Calculated properties

Q: What does AM05 give for kotulskite (PdTe) (P6$_3$/mmc)?
A: The density of states within about 0.4 eV of the Fermi energy is 0.531 states/eV per atom.

Q: What does PBEsol give for a gallium atom occupying a germanium lattice site (Ga$_\text{Ge}$) in hexagonal Hf$_2$GeSb (P6$_3$/mmc) (1 in 8)?
A: The density of states within about 0.4 eV of the Fermi energy is 0.481 states/eV per atom.

Task: estimate the WC result for a cobalt atom occupying an iridium lattice site (Co$_\text{Ir}$) in rutile IrO$_2$ (25% Co).
Answer: density of states within about 0.4 eV of the Fermi energy 0.549 states/eV per atom

Task: estimate the rev-vdW-DF2 result for tetragonal TiNbSi$_2$As$_2$ (P4mm).
Answer: density of states within about 0.4 eV of the Fermi energy 0.309 states/eV per atom

Q: What does LDA give for monoclinic RhPt$_5$Zn$_6$ intermetallic (P2/m)?
A: The density of states within about 0.4 eV of the Fermi energy is 0.282 states/eV per atom.

Task: estimate the PBEsol result for a neutral Ta vacancy in TaNbIn (I4mm) (27-atom cell).
Answer: density of states within about 0.4 eV of the Fermi energy 0.847 states/eV per atom

Task: estimate the r²SCAN+rVV10 result for neutral carbon in an interstitial position (C$_\text{i}$) in cubic ScVFe$_4$ intermetallic (F-43m) (24-atom cell) (remark: doubtful).
Answer: density of states within about 0.4 eV of the Fermi energy 0.674 states/eV per atom, spin polarisation near the Fermi level -32.54 %, total spin moment per cell 25.99 Bohr magnetons and maximum site-projected spin moment 2.633 Bohr magnetons

Q: What does HSEsol give for delta-Sb$_2$Te?
A: The density of states within about 0.4 eV of the Fermi energy is 0.106 states/eV per atom.

Task: estimate the r2SCAN result for an indium atom occupying a germanium lattice site (In$_\text{Ge}$) (site 2 of 3) in tetragonal lanthanum palladium gold germanide (La$_2$PdAu$_3$Ge$_4$) (P-4m2) (1 in 16).
Answer: density of states within about 0.4 eV of the Fermi energy 0.414 states/eV per atom

Task: estimate the r2SCAN result for a tin atom occupying an arsenic lattice site (Sn$_\text{As}$) in tetragonal platinum gallium arsenide (Pt$_5$GaAs) (P4/mmm) (1 in 4).
Answer: density of states within about 0.4 eV of the Fermi energy 0.288 states/eV per atom

Q: What does PBEsol give for monoclinic Ir$_6$CoNi intermetallic (C2/m)?
A: The density of states within about 0.4 eV of the Fermi energy is 1.174 states/eV per atom, the spin polarisation near the Fermi level is -0.93 % and the maximum site-projected spin moment is 1.042 Bohr magnetons.

Task: estimate the vdW-DF2 result for In substituting for Al in PtNi3Al4 (I4/mmm) (1 in 16).
Answer: density of states within about 0.4 eV of the Fermi energy 0.427 states/eV per atom

Task: estimate the r²SCAN+SOC result for a silver atom occupying a rhodium lattice site (Ag$_\text{Rh}$) (next to 8 Cu and 4 Rh) in tetragonal Rh$_3$Cu$_4$ intermetallic (I4/mmm) (6.67% Ag).
Answer: density of states within about 0.4 eV of the Fermi energy 0.861 states/eV per atom

Task: estimate the LDA result for Cr3W3Pt2 (R32).
Answer: density of states within about 0.4 eV of the Fermi energy 1.107 states/eV per atom, spin polarisation near the Fermi level -8.33 % and maximum site-projected spin moment 0.587 Bohr magnetons

Task: estimate the r²SCAN+SOC result for a silicon atom occupying a germanium lattice site (Si$_\text{Ge}$) in cubic tantalum germanide (TaGe) (P2$_1$3) (1 in 16).
Answer: density of states within about 0.4 eV of the Fermi energy 0.335 states/eV per atom

Q: What does PBEsol give for tetragonal Ti$_2$Pd$_5$Cu intermetallic (I4/mmm)?
A: The density of states within about 0.4 eV of the Fermi energy is 1.101 states/eV per atom, the spin polarisation near the Fermi level is 26.85 % and the maximum site-projected spin moment is 0.357 Bohr magnetons.

Q: What does SCAN+rVV10 give for orthorhombic As$_4$Se$_3$O$_4$ (Amm2)?
A: The density of states within about 0.4 eV of the Fermi energy is 0.080 states/eV per atom.

Task: estimate the rev-vdW-DF2 result for Ta2MoSi2C5 (P3m1).
Answer: density of states within about 0.4 eV of the Fermi energy 0.426 states/eV per atom

Task: estimate the rev-vdW-DF2 result for neutral copper in an interstitial position (Cu$_\text{i}$) in hexagonal MoSi$_2$C$_3$ (P6$_3$mc) (48-atom cell).
Answer: density of states within about 0.4 eV of the Fermi energy 0.341 states/eV per atom

Task: estimate the r²SCAN-L result for a neutral Ni vacancy in CaPdNiAl5 (Imm2) (32-atom cell).
Answer: density of states within about 0.4 eV of the Fermi energy 0.358 states/eV per atom

Task: estimate the LDA result for CsCl-type PdIn.
Answer: density of states within about 0.4 eV of the Fermi energy 0.346 states/eV per atom

Q: What does HSEsol give for a neutral selenium monovacancy (V$_\text{Se}$) (site 2 of 4) in triclinic Hf$_4$SSe$_4$Te$_3$ (P1) (24-atom cell)?
A: The density of states within about 0.4 eV of the Fermi energy is 0.234 states/eV per atom.

Q: What does r²SCAN+SOC give for a neutral tungsten monovacancy (V$_\text{W}$) in monoclinic tantalum tungsten carbide (Ta$_6$WC$_7$) (C2/m) (56-atom cell)?
A: The density of states within about 0.4 eV of the Fermi energy is 0.292 states/eV per atom.

Q: What does TASK give for tetragonal Hf$_2$Pd$_3$Ag intermetallic (P4mm)?
A: The density of states within about 0.4 eV of the Fermi energy is 0.330 states/eV per atom.